Ca2PtCuN in P4/mmm, #123 by DFT (r2SCAN) → principal EFG component Vzz at the Ca site -6.58 ×10²¹ V/m², Ca-site field-gradient asymmetry parameter 0.26, magnitude of the Ca quadrupole coupling constant 6.50 MHz, maximum calcium nuclear quadrupole resonance (NQR) frequency 1.38 MHz, principal EFG component Vzz at the Cu site -9.82 ×10²¹ V/m², Cu-site field-gradient asymmetry parameter 0.00
ZrIrCu4 in F-43m, #216 by DFT (r2SCAN) → principal EFG component Vzz at the Zr site 0.00 ×10²¹ V/m², principal EFG component Vzz at the Ir site 0.00 ×10²¹ V/m², principal EFG component Vzz at the Cu site 0.07 ×10²¹ V/m², Cu-site field-gradient asymmetry parameter 0.00, magnitude of the Cu quadrupole coupling constant 0.349 MHz, maximum copper nuclear quadrupole resonance (NQR) frequency 0.174 MHz
C14H14CuN2O6 in P-1, #2 by r2SCAN+rVV10 → principal EFG component Vzz at the Cu site -15.1 ×10²¹ V/m², Cu-site field-gradient asymmetry parameter 0.14, magnitude of the Cu quadrupole coupling constant 80.5 MHz, maximum copper nuclear quadrupole resonance (NQR) frequency 40.4 MHz
C13H11NO3S in P-1, #2 by r2SCAN+rVV10 → principal EFG component Vzz at the N site -8.57 ×10²¹ V/m², N-site field-gradient asymmetry parameter 0.43, magnitude of the N quadrupole coupling constant 4.24 MHz, maximum nitrogen nuclear quadrupole resonance (NQR) frequency 3.63 MHz, principal EFG component Vzz at the S site 5.93 ×10²¹ V/m², S-site field-gradient asymmetry parameter 0.25
Gd3Co11B4 in P6/mmm, #191 by DFT (r2SCAN) → principal EFG component Vzz at the B site -0.21 ×10²¹ V/m², B-site field-gradient asymmetry parameter 0.00, magnitude of the B quadrupole coupling constant 0.203 MHz, maximum boron nuclear quadrupole resonance (NQR) frequency 0.102 MHz
NiBiSb in Pmn21, #31 by DFT (r2SCAN) → principal EFG component Vzz at the Ni site 0.53 ×10²¹ V/m², Ni-site field-gradient asymmetry parameter 0.27, magnitude of the Ni quadrupole coupling constant 2.06 MHz, maximum nickel nuclear quadrupole resonance (NQR) frequency 1.04 MHz, principal EFG component Vzz at the Bi site 23.0 ×10²¹ V/m², Bi-site field-gradient asymmetry parameter 0.35
Tl4UO2(CO3)3 in C2/c, #15 by DFT (r2SCAN) → principal EFG component Vzz at the U site 92.3 ×10²¹ V/m², U-site field-gradient asymmetry parameter 0.04
Hf5PdSb3 in P63/mcm, #193 by DFT (r2SCAN) → principal EFG component Vzz at the Pd site -0.07 ×10²¹ V/m², Pd-site field-gradient asymmetry parameter 0.00, magnitude of the Pd quadrupole coupling constant 1.19 MHz, maximum palladium nuclear quadrupole resonance (NQR) frequency 0.357 MHz, principal EFG component Vzz at the Sb site -1.79 ×10²¹ V/m², Sb-site field-gradient asymmetry parameter 0.46
Cu3AsO4 in I-42m by DFT (r2SCAN) → principal EFG component Vzz at the As site -0.08 ×10²¹ V/m², As-site field-gradient asymmetry parameter 0.00, magnitude of the As quadrupole coupling constant 0.624 MHz, maximum arsenic nuclear quadrupole resonance (NQR) frequency 0.312 MHz, principal EFG component Vzz at the O site 11.8 ×10²¹ V/m², O-site field-gradient asymmetry parameter 0.03
Ba3CaPa2N6 in C2/m by DFT (r2SCAN) → principal EFG component Vzz at the Ca site 3.14 ×10²¹ V/m², Ca-site field-gradient asymmetry parameter 0.50, magnitude of the Ca quadrupole coupling constant 3.10 MHz, maximum calcium nuclear quadrupole resonance (NQR) frequency 0.648 MHz
Ti3NiRhIrGa3 in P-6 by DFT (r2SCAN) → principal EFG component Vzz at the Ti site 2.62 ×10²¹ V/m², Ti-site field-gradient asymmetry parameter 0.52, magnitude of the Ti quadrupole coupling constant 15.6 MHz, maximum titanium nuclear quadrupole resonance (NQR) frequency 3.26 MHz, principal EFG component Vzz at the Ni site 1.34 ×10²¹ V/m², Ni-site field-gradient asymmetry parameter 0.00
Tl4AcNp3O12 in C2/m, #12 by r2SCAN+U → principal EFG component Vzz at the Ac site 3.45 ×10²¹ V/m², Ac-site field-gradient asymmetry parameter 0.00
Rb3Pb2PaS6 in C2/m, #12 by r2SCAN+rVV10 → principal EFG component Vzz at the Pb site 0.91 ×10²¹ V/m², Pb-site field-gradient asymmetry parameter 0.92, principal EFG component Vzz at the Pa site 10.3 ×10²¹ V/m², Pa-site field-gradient asymmetry parameter 0.12
C14H19ClO in P21/m, #11 by r2SCAN+rVV10 → principal EFG component Vzz at the O site -18.0 ×10²¹ V/m², O-site field-gradient asymmetry parameter 0.28, magnitude of the O quadrupole coupling constant 11.2 MHz, maximum oxygen nuclear quadrupole resonance (NQR) frequency 3.30 MHz, principal EFG component Vzz at the Cl site 33.3 ×10²¹ V/m², Cl-site field-gradient asymmetry parameter 0.02
KFeSe2 in C2/c, #15 by r2SCAN+rVV10 → principal EFG component Vzz at the K site 0.61 ×10²¹ V/m², K-site field-gradient asymmetry parameter 0.08, magnitude of the K quadrupole coupling constant 0.891 MHz, maximum potassium nuclear quadrupole resonance (NQR) frequency 0.446 MHz, principal EFG component Vzz at the Fe site -1.67 ×10²¹ V/m², Fe-site field-gradient asymmetry parameter 0.43
NaPtRhO4 in Imma, #74 by DFT (r2SCAN) → principal EFG component Vzz at the Na site -0.123 ×10²¹ V/m², Na-site field-gradient asymmetry parameter 0.91, magnitude of the Na quadrupole coupling constant 0.310 MHz, maximum sodium nuclear quadrupole resonance (NQR) frequency 0.175 MHz, principal EFG component Vzz at the Rh site 4.28 ×10²¹ V/m², Rh-site field-gradient asymmetry parameter 0.44